crystal, symmetry, method, result, experiment
Li2AgInCl6, R3, r2SCAN+SOC, r2SCAN gap with the coupling 2.72 eV, -
TiTaCo, Fmmm, r2SCAN meta-GGA, elastic constant (C11) 311 GPa; elastic constant (C12) 101 GPa; elastic constant (C13) 128 GPa; elastic constant (C22) 238 GPa; elastic constant (C23) 201 GPa; elastic constant (C33) 276 GPa, -
LaAl, Cmcm, r2SCAN meta-GGA, shear modulus 35.7 GPa; Young's modulus 87.9 GPa; Poisson ratio 0.23; density 5.18 g/cm³; hydrostatic bulk modulus 54.3 GPa; universal anisotropy index 0.15, density 5.145 g/cm³ (X-ray density)
FeCo2SnN, P4/mmm, r2SCAN meta-GGA, mean interband ε2 from 800 to 2500 nm 23, -